Calculated properties

* BaCdBiF in No. 129, +2% uniaxial strain along [001], other dimensions held: PET-MAD-S 1.6 (machine-learned potential) (remark: without LO-TO splitting) top zone-centre optical mode 212 1/cm